compound, symmetry, system, functional, remark, result
wurtzite GaN, P63mc, "Fe on Ga's site next to a vacancy of Ga, net spin 5 μB at charge -1 and 6 μB at charge -2", DD-r2SCAN, may be a broken-symmetry spin state; the spin is unsure; such values missed their lab check, "photon energy of vertical emission on electron capture at charge -1, if radiative 1.11 eV; optical ionization energy (vertical) for electron detrapping from charge -2 2.10 eV; vertical photoluminescence energy for hole capture at charge -2 1.59 eV; optical ionization energy (vertical) for hole detrapping from charge -1 2.58 eV"
zinc-blende InP, F-43m, "P on In's site, net spin 0 μB at charge +2 and 1 μB at charge +1", HISS, such values missed their lab check, "photon energy of vertical emission on electron capture at charge +2, if radiative 0.19 eV; optical ionization energy (vertical) for electron detrapping from charge +1 1.32 eV; vertical photoluminescence energy for hole capture at charge +1 0.41 eV; optical ionization energy (vertical) for hole detrapping from charge +2 1.54 eV"
MgO, -, "Mg-site Li (LiMg), N↑ − N↓ equivalent to 1 μB at q = 0 and 0 μB at q = -1", HISS, such values missed their lab check, "photon energy of vertical emission on electron capture at charge 0, if radiative 5.44 eV; optical ionization energy (vertical) for hole detrapping from charge 0 2.37 eV"
hexagonal La2O3, P-3m1, "N on O's site, net spin 1 μB at charge +6 and 0 μB at charge +5, in a metastable form at charge +5", hybrid DFT (HSE06), it has rearranged away from the named sites; one charge is never the lowest (negative U); an unsure charge correction; such energies were too low in their lab check, "photon energy of vertical emission on electron capture at charge +6, if radiative 2.85 eV"
β-CSi, -, "C interstitial (C_i), N↑ − N↓ equivalent to 0 μB at q = +2 and 1 μB at q = +1", DFT (r2SCAN), such energies were too low in their lab check, "photon energy of vertical emission on electron capture at charge +2, if radiative 0.55 eV; optical ionization energy (vertical) for electron detrapping from charge +1 1.51 eV; vertical photoluminescence energy for hole capture at charge +1 0.22 eV; optical ionization energy (vertical) for hole detrapping from charge +2 1.17 eV"
beta-Ga2O3, C2/m, "Se on O's site, on the O site with 3 Ga neighbours at a mean 1.91 Å, net spin 0 μB at charge +2 and 1 μB at charge +1", HISS, a lower electronic state was found; one charge is never the lowest (negative U); such values missed their lab check, "photon energy of vertical emission on electron capture at charge +2, if radiative 0.29 eV"
Si, -, "Pt-Te pair (PtSi–TeSi), N↑ − N↓ equivalent to 1 μB at q = +1 and 0 μB at q = 0", hybrid DFT (HSE06), the spin is unsure; such energies were too low in their lab check, "photon energy of vertical emission on electron capture at charge +1, if radiative 0.36 eV; optical ionization energy (vertical) for electron detrapping from charge 0 0.71 eV; vertical photoluminescence energy for hole capture at charge 0 0.43 eV; optical ionization energy (vertical) for hole detrapping from charge +1 0.78 eV"
tetragonal SrTiO3, I4/mcm, "Cr on Ti's site, net spin 0 μB at charge +2 and 1 μB at charge +1", hybrid DFT (HSE06), the same atoms are lower as another defect; depends on the cell's size; may include a distortion of the host itself; such energies were too low in their lab check, "photon energy of vertical emission on electron capture at charge +2, if radiative 1.78 eV; optical ionization energy (vertical) for hole detrapping from charge +2 1.58 eV"
OZn, -, "Zn-site Os (OsZn), N↑ − N↓ equivalent to 1 μB at q = +3 and 0 μB at q = +2", DFT (r2SCAN), such energies were too low in their lab check, "photon energy of vertical emission on electron capture at charge +3, if radiative 0.25 eV; optical ionization energy (vertical) for hole detrapping from charge +3 1.01 eV"
Ge, -, "In-In pair (InGe–InGe), N↑ − N↓ equivalent to 0 μB at q = 0 and 1 μB at q = -1", DD-r2SCAN, the pair isn't bound at some charges; such values missed their lab check, "photon energy of vertical emission on electron capture at charge 0, if radiative 0.36 eV; optical ionization energy (vertical) for electron detrapping from charge -1 0.57 eV; vertical photoluminescence energy for hole capture at charge -1 0.13 eV; optical ionization energy (vertical) for hole detrapping from charge 0 0.35 eV"
GaInO4Zn, P2/m, "Ga-vacancy pair (GaZn–VIn), cations ordered, In site, first shell of 6 O with mean distance 2.19 Å, m_tot = 2 μB at q = 0 and 1 μB at q = -1", HISS, one charge is never the lowest (negative U); the same atoms are lower as another defect; such values missed their lab check, "photon energy of vertical emission on electron capture at charge 0, if radiative 1.14 eV; optical ionization energy (vertical) for hole detrapping from charge 0 2.90 eV"
rutile O2Sn, -, "Sn-site In (InSn), N↑ − N↓ equivalent to 2 μB at q = +1 and 1 μB at q = 0", hybrid DFT (HSE06), such energies were too low in their lab check, "photon energy of vertical emission on electron capture at charge +1, if radiative 1.29 eV; optical ionization energy (vertical) for hole detrapping from charge +1 1.57 eV"
bixbyite In2O3, Ia-3, "Ga-vacancy pair (GaIn–VIn), on In bonded to 6 O at 2.19 Å on average and In bonded to 6 O at 2.19 Å on average, magnetization 2 μB per cell at charge +1 and 1 μB per cell at charge 0", DFT (r2SCAN), the same atoms are lower as another defect; such energies were too low in their lab check, "photon energy of vertical emission on electron capture at charge +1, if radiative 0.95 eV"
AlN, -, "C-vacancy pair (CN–VAl), spin magnetic moments of 1 and 0 μB in charge states +1 and 0, respectively, metastable in charge state +1", hybrid DFT (HSE06), it has rearranged away from the named sites; one charge is never the lowest (negative U); the same atoms are lower as another defect; such energies were too low in their lab check, "photon energy of vertical emission on electron capture at charge +1, if radiative 2.60 eV; optical ionization energy (vertical) for electron detrapping from charge 0 4.39 eV; vertical photoluminescence energy for hole capture at charge 0 1.21 eV; optical ionization energy (vertical) for hole detrapping from charge +1 3.00 eV"
cubic Y2O3, Ia-3, "N on O's site, net spin 1 μB at charge +4 and 2 μB at charge +3, in a metastable form at charge +3", hybrid DFT (HSE06), it has rearranged away from the named sites; one charge is never the lowest (negative U); a lower electronic state was found; such energies were too low in their lab check, "photon energy of vertical emission on electron capture at charge +4, if radiative 1.70 eV; optical ionization energy (vertical) for electron detrapping from charge +3 3.83 eV"
HfZrO4, Pc, "S on O's site, on the O site with 2 Hf + 1 Zr neighbours at a mean 2.11 Å, net spin 1 μB at charge +3 and 0 μB at charge +2, in a metastable form at charge +3", HISS, one charge is never the lowest (negative U); such values missed their lab check, "photon energy of vertical emission on electron capture at charge +3, if radiative 4.14 eV"
C, Fd-3m, "Sn on C's site next to a vacancy of C, net spin 1 μB at charge +1 and 2 μB at charge 0", HISS, such values missed their lab check, "photon energy of vertical emission on electron capture at charge +1, if radiative 5.28 eV; optical ionization energy (vertical) for electron detrapping from charge 0 5.38 eV; vertical photoluminescence energy for hole capture at charge 0 0.63 eV; optical ionization energy (vertical) for hole detrapping from charge +1 0.74 eV"
monoclinic O2Zr, P2_1/c, "Zr-site Au (AuZr), spin magnetic moments of 1 and 0 μB in charge states +2 and +1, respectively, metastable in charge state +1", DFT (r2SCAN), one charge would lose its carrier to a band; such energies were too low in their lab check, "photon energy of vertical emission on electron capture at charge +2, if radiative 3.49 eV"
AsGa, -, "Ru interstitial (Ru_i), N↑ − N↓ equivalent to 1 μB at q = +1 and 2 μB at q = 0", hybrid DFT (HSE06), such energies were too low in their lab check, "photon energy of vertical emission on electron capture at charge +1, if radiative 0.59 eV; optical ionization energy (vertical) for electron detrapping from charge 0 0.94 eV; vertical photoluminescence energy for hole capture at charge 0 0.41 eV; optical ionization energy (vertical) for hole detrapping from charge +1 0.76 eV"
low quartz (O2Si), -, "P-vacancy pair (PSi–VSi), spin magnetic moments of 1 and 0 μB in charge states -2 and -3, respectively, metastable in charge state -3", HISS, one charge is never the lowest (negative U); an unsure charge correction; such values missed their lab check, "photon energy of vertical emission on electron capture at charge -2, if radiative 1.01 eV; optical ionization energy (vertical) for electron detrapping from charge -3 4.53 eV; vertical photoluminescence energy for hole capture at charge -3 4.45 eV; optical ionization energy (vertical) for hole detrapping from charge -2 7.96 eV"
zinc-blende Si0.5Ge0.5, -, "B-vacancy pair (BSi–VSi), atomically ordered alloy, net magnetization 2 μB/cell (q = -1), 1 μB/cell (q = -2)", HISS, the spin is unsure; the pair isn't bound at some charges; such values missed their lab check, "photon energy of vertical emission on electron capture at charge -1, if radiative 0.15 eV; optical ionization energy (vertical) for electron detrapping from charge -2 0.43 eV; vertical photoluminescence energy for hole capture at charge -2 0.92 eV; optical ionization energy (vertical) for hole detrapping from charge -1 1.20 eV"
c-BN, -, "B vacancy (VB), N↑ − N↓ equivalent to 3 μB at q = 0 and 2 μB at q = -1", DFT (r2SCAN), such energies were too low in their lab check, "photon energy of vertical emission on electron capture at charge 0, if radiative 2.96 eV; optical ionization energy (vertical) for electron detrapping from charge -1 3.75 eV; vertical photoluminescence energy for hole capture at charge -1 1.24 eV; optical ionization energy (vertical) for hole detrapping from charge 0 2.04 eV"
rhombohedral AlLaO3, -, "Al-site Ti (TiAl), N↑ − N↓ equivalent to 0 μB at q = +1 and 1 μB at q = 0", hybrid DFT (HSE06), such energies were too low in their lab check, "photon energy of vertical emission on electron capture at charge +1, if radiative 0.40 eV; optical ionization energy (vertical) for electron detrapping from charge 0 2.47 eV; vertical photoluminescence energy for hole capture at charge 0 2.99 eV; optical ionization energy (vertical) for hole detrapping from charge +1 5.07 eV"
rutile O2Ti, P4_2/mnm, "Ti-site Au (AuTi), net spin moment of 1 μB for the 0 charge state and 0 μB for the -1, metastable (not ground-state) structure at 0 and -1", DFT (r2SCAN), one charge is never the lowest (negative U); depends on the cell's size; a lower state was found; such energies were too low in their lab check, "photon energy of vertical emission on electron capture at charge 0, if radiative 0.42 eV; optical ionization energy (vertical) for electron detrapping from charge -1 2.17 eV"